Calculated properties

Compound, Symmetry, System, Method, Cell volume per atom [Å³ per atom]
Sc₂CO, No. 166, -, r2SCAN+rVV10, 11.9
Zr₄N₃H, No. 221, -, DFT-r2SCAN, 12.1
ordered RuSe₁.₅S₀.₅, No. 148, -, r2SCAN+rVV10, 16.9
ZrMoGe, No. 62, spin polarization neglected, DFT-r2SCAN, 17.5